Formula  Case  Functional  Remark  N 1s core-level shift vs. N bonded to 2 C and Ta in gas-phase Ta(NMe2)5, averaged over 5 such atoms [eV]  Initial-state N 1s binding energy shift vs. N bonded to 2 C and Ta in gas-phase Ta(NMe2)5, mean of 5 such atoms [eV]  Relaxation contribution to the N 1s BE shift relative to N bonded to 2 C and Ta in the free Ta(NMe2)5 molecule, a mean over 5 such atoms [eV]
hydroxylated (1̄11) surface of monoclinic HfO₂ with 2.3 terminal and 2.3 bridging OH groups per nm²  N atom (in C10H31N5Ta; bonded to 2 C and Ta; one of 4 alike) of reacted Ta(NMe2)5 (turned into C10H31N5Ta (with H from the slab, on Hf and O)), coverage 0.76 per nm²  r²SCAN ΔSCF on r²SCAN+rVV10 geometries  not checked against measurements; other products may be lower  -0.58  0.40  -0.98